[B2GP-PLYP-D3(BJ)//ωB97X-D3(BJ)] gas-phase dissociation Ge(allyl)Me3 → GeMe3 + allyl (remark: not checked against measurements): bond strength (BDE, 0 K) = 2.82 eV
[DFT (r2SCAN)] amorphous indium gallium zinc oxide (In:Ga:Zn = 5:1:6 in atomic ratio) with interstitial hydrogen, average for O sites with 4 Zn nearest neighbors (remark: a learned potential made the glass; not checked against measurements): energy relative to the mean O site, charge state +1 = -0.02 eV
[r2SCAN+rVV10] bare Ge(100), with buckled dimers (p(2×2)), C atom (in C2H6Ga; bonded to 3 H and Ga; one of 2 alike) of reacted GaMe3 (split into C2H6Ga (on Ge) and CH3 (on Ge)), coverage 0.78 per nm² (remark: other products may be lower): interatomic distance between bonded C and H atoms = 1.09 Å, interatomic distance between bonded C and Ga atoms = 1.96 Å, height relative to the topmost heavy atom of the surface before adsorption = 2.5 Å
[PBE0-D3(BJ)//ωB97X-D3(BJ)] gas-phase ion-pair formation e⁻ + GaMe2(CF3) → GaMe2⁺ + CF3⁻ + e⁻ (remark: not checked against measurements): 0 K thermochemical limit for the reaction = 7.53 eV